CH3 adsorbed on Al-terminated θ-CuAl2(001) precovered with 2.2 hfac per nm², 1.83 nm² cell, hfac: hexafluoroacetylacetonate / optB88-vdW//rev-vdW-DF2 (remark: the same calculation in rev-vdW-DF2 missed its lab check on clean surfaces; the surface itself rearranges; the layer rearranges into a lower form than its reference; the search may have missed a lower arrangement of the layer) / adsorption energy (negative if bound) -2.29 eV
Si₃H₈ adsorbed on a MnP-type RhSi(011) slab (axes b < a < c), Si-terminated and precovered with 7.6 Cl per nm², lateral cell area: 1.58 nm² / optB88-vdW//rev-vdW-DF2 (remark: the same calculation in rev-vdW-DF2 missed its lab check on clean surfaces; an adsorbed state may be short-lived) / adsorption energy (negative if bound) -0.51 eV
CoH(PF3)4 adsorbed on Si-terminated CoSi2(111) precovered with 8.1 H per nm², 1.49 nm² cell / r²SCAN+rVV10//rev-vdW-DF2 (remark: the same calculation in rev-vdW-DF2 missed its lab check on clean surfaces; the layer has a lower arrangement that the search missed) / adsorption energy (negative if bound) -0.73 eV / change in adsorption energy from the clean surface (positive if weaker) -0.12 eV
NiCp(NO) adsorbed on Si-terminated NiSi2(111) precovered with 7.8 Cl per nm², 1.15 nm² cell / optB88-vdW//rev-vdW-DF2 (remark: the same calculation in rev-vdW-DF2 missed its lab check on clean surfaces; an adsorbed state may be short-lived) / adsorption energy (negative if bound) -0.46 eV
EtSH adsorbed on bare zinc-blende ZnS(110), molecularly adsorbed at 0.82 per nm² / ωB97M-V//r²SCAN+rVV10 (remark: the same calculation in r2SCAN+rVV10 missed its lab check) / adsorption energy (negative if bound) -1.03 eV
SiHCl₃ adsorbed on CsCl-type RuSi(110), Ru/Si termination, F precoverage 12.3 nm⁻², lateral cell area: 0.97 nm² / RPBE//rev-vdW-DF2 (remark: the same calculation in rev-vdW-DF2 missed its lab check on clean surfaces; the surface itself rearranges; the layer rearranges into a lower form than its reference; may include a further rebuilding of the surface) / adsorption energy (negative if bound) 0.23 eV
SiMe3(NHSiMe3) adsorbed on GaN(0001), with OH on three in four of the top Ga atoms and H2O on the rest, coverage 0.95 per nm², intact / r²SCAN+rVV10 (remark: not checked against measurements; the slab has an unscreened polarization field; the surface is metastable, as it has a lower form) / adsorption energy (negative if bound) -0.63 eV
Al(CH3CH(CH2)CH3)2(CH3O) adsorbed on Al-terminated D023-ZrAl3(110) / rev-vdW-DF2 (remark: this method missed its lab check; some starts fell apart, so it may be short-lived) / adsorption energy (negative if bound) -2.20 eV / formation energy (against Al(s), CH4(g), H2O(g) and H2(g)) 3.34 eV
Si₃H₈ on CH₂CHCH₂-precovered (2.9 nm⁻²) Ni-terminated δ-Ni₂Si(100), b<a<c, lateral cell area: 1.05 nm² / rev-vdW-DF2 (remark: this method missed its lab check on clean surfaces; the layer rearranges into a higher form than its reference, and a lower one may exist; an adsorbate has partly split; it may split as it lands) / adsorption energy (negative if bound) -2.13 eV / change in adsorption energy from the clean surface (positive if weaker) 1.37 eV
N₂O adsorbed at the bare (101̄0) facet of AlN, molecularly adsorbed at 1.08 per nm² / r²SCAN+rVV10 (remark: not checked against measurements) / adsorption energy (negative if bound) -1.77 eV
cyclo[CH(SiH₃)CHCHCHCH] on the Si-terminated (021) surface of ZrSi₂ (c < a < b setting) / optB88-vdW//rev-vdW-DF2 (remark: the same calculation in rev-vdW-DF2 missed its lab check) / adsorption energy (negative if bound) -1.34 eV / formation energy (against SiH4(g), CH4(g) and H2(g)) 4.63 eV
ZnEt2 adsorbed on bare tetragonal SrTiO3(001), SrO-ended, molecularly adsorbed at 0.83 per nm² / r²SCAN+rVV10 (remark: not checked against measurements; the real surface's reconstruction is left out) / adsorption energy (negative if bound) -1.55 eV
CH₃ on Cp-precovered Rh(111) (1.9 Cp/nm²), lateral cell area: 1.57 nm² / r²SCAN+rVV10//rev-vdW-DF2 (remark: the same calculation in rev-vdW-DF2 missed its lab check on clean surfaces; the slab's lower magnetic state isn't used) / adsorption energy (negative if bound) -1.93 eV
(CH3)3CNH2 adsorbed on Ru(0001) precovered with 1.9 (MeCp) per nm², 1.59 nm² cell / RPBE//rev-vdW-DF2 (remark: the same calculation in rev-vdW-DF2 missed its lab check on clean surfaces) / adsorption energy (negative if bound) 0.11 eV
H2 adsorbed on Si(110), with one H on each top Si atom, coverage 0.80 per nm², intact / rev-vdW-DF2//r²SCAN+rVV10 (remark: not checked against measurements) / adsorption energy (negative if bound) -0.04 eV
SiH3N(CH3)2 adsorbed on Si-terminated C54-TiSi2(111) precovered with 3.9 (Cp) per nm², lateral cell area: 1.82 nm² / rev-vdW-DF2 (remark: this method missed its lab check on clean surfaces; it may split as it lands; the layer has a lower arrangement that the search missed) / adsorption energy (negative if bound) -0.41 eV
B₂H₆* on bixbyite In₂O₃(111) fluorinated with 3.4 bridging F per nm², molecularly adsorbed at 0.56 per nm² / HSE06-D3//r²SCAN+rVV10 (remark: not checked against measurements; at best metastable, as a reacted form is lower in r2SCAN+rVV10) / adsorption energy (negative if bound) -0.56 eV
EtSH adsorbed on bare amorphous Al2O3, molecularly adsorbed at 0.90 per nm² / rev-vdW-DF2//r²SCAN+rVV10 (remark: not checked against measurements; one small patch, and a learned potential made the glass; at best metastable, as a reacted form is lower in r2SCAN+rVV10) / adsorption energy (negative if bound) -1.11 eV
Al(CH3)2Cl adsorbed on Al/Co-terminated CoAl(110) precovered with 6.6 CH3 per nm², 0.91 nm² cell / r²SCAN+rVV10//rev-vdW-DF2 (remark: the same calculation in rev-vdW-DF2 missed its lab check on clean surfaces; the layer rearranges into a higher form than its reference, and a lower one may exist; an adsorbed state may be short-lived; the slab's lower magnetic state isn't used) / adsorption energy (negative if bound) -0.85 eV
WF₆ on the Si-terminated (112) surface of tetragonal WSi₂ bearing 3.2 N(CH₃)₂ species per nm², lateral cell area: 1.24 nm² / optB88-vdW//rev-vdW-DF2 (remark: the same calculation in rev-vdW-DF2 missed its lab check on clean surfaces) / adsorption energy (negative if bound) -1.28 eV / change in adsorption energy from the clean surface (positive if weaker) -0.15 eV
I on hfac-precovered Ir(111) (1.9 hfac nm⁻²), 1.61 nm² cell, hfac: hexafluoroacetylacetonate / optB88-vdW//rev-vdW-DF2 (remark: the same calculation in rev-vdW-DF2 missed its lab check on clean surfaces) / adsorption energy (negative if bound) -2.99 eV
H₂ on the Al/Ir-terminated (110) surface of IrAl at an initial Cl coverage of 8.8 atoms nm⁻², lateral cell area: 1.02 nm² / RPBE//rev-vdW-DF2 (remark: the same calculation in rev-vdW-DF2 missed its lab check on clean surfaces) / adsorption energy (negative if bound) 0.00 eV
NF₃* on bixbyite Y₂O₃(111) fluorinated with 3.1 bridging F per nm², molecularly adsorbed at 0.52 per nm² / RPBE-D3//r²SCAN+rVV10 (remark: not checked against measurements; at best metastable, as a reacted form is lower in r2SCAN+rVV10) / adsorption energy (negative if bound) -0.19 eV
acetylacetone (enol) adsorbed on α-quartz SiO2(10-10) with 7.6 vicinal silanols per nm², molecularly adsorbed at 0.76 per nm² / r²SCAN+rVV10 (remark: this method missed its lab check) / adsorption energy (negative if bound) -0.82 eV
SiCl₂ bound to the Si-terminated (210) face of HfSi (unit cell with b < c < a) / optB88-vdW//rev-vdW-DF2 (remark: the same calculation in rev-vdW-DF2 missed its lab check) / adsorption energy (negative if bound) -2.62 eV / formation energy (against HCl(g), SiH4(g) and H2(g)) -2.87 eV
adsorbed CH₂CHNH₂ on Al-terminated Ni₂Al₃(101̄1) / RPBE//rev-vdW-DF2 (remark: the same calculation in rev-vdW-DF2 missed its lab check) / adsorption energy (negative if bound) -1.54 eV / formation energy (against CH4(g), NH3(g) and H2(g)) 1.48 eV
Cl₂ adsorbate on a clean wurtzite ZnO(101̄0) slab, molecularly adsorbed at 0.75 per nm² / r²SCAN+rVV10 (remark: not checked against measurements; at best metastable, as a reacted form is lower in r2SCAN+rVV10) / adsorption energy (negative if bound) -0.86 eV
2,4-pentanedione (enol form) adsorbed on the bare (110) surface of GaP, molecularly adsorbed at 0.80 per nm² / rev-vdW-DF2//r²SCAN+rVV10 (remark: the same calculation in r2SCAN+rVV10 missed its lab check) / adsorption energy (negative if bound) -0.94 eV
adsorbed I atom on the Si-terminated TaSi₂(101̄2) surface precovered with 7.9 CH₃/nm², lateral cell area: 1.53 nm² / r²SCAN+rVV10//rev-vdW-DF2 (remark: the same calculation in rev-vdW-DF2 missed its lab check on clean surfaces; the surface itself rearranges; an adsorbed state may be short-lived; the layer has a lower arrangement that the search missed) / adsorption energy (negative if bound) -2.37 eV / change in adsorption energy from the clean surface (positive if weaker) 0.44 eV
CH₃ on acac-precovered Mo(110) (2.3 acac/nm²), 1.75 nm² cell, acac: acetylacetonate / optB88-vdW//rev-vdW-DF2 (remark: the same calculation in rev-vdW-DF2 missed its lab check on clean surfaces; the layer has a lower arrangement that the search missed) / adsorption energy (negative if bound) -2.49 eV
Cl* on Si-terminated NbSi₂(101̄2) with Br preadsorbed at a coverage of 6.5 nm⁻², lateral cell area: 1.53 nm² / optB88-vdW//rev-vdW-DF2 (remark: the same calculation in rev-vdW-DF2 missed its lab check on clean surfaces; the surface itself rearranges) / adsorption energy (negative if bound) -3.01 eV / change in adsorption energy from the clean surface (positive if weaker) 0.66 eV
TaCl₅ on 4H-SiC(0001) terminated by one H atom per surface Si atom, molecularly adsorbed at 1.02 per nm² / HSE06-D3//r²SCAN+rVV10 (remark: not checked against measurements) / adsorption energy (negative if bound) -0.55 eV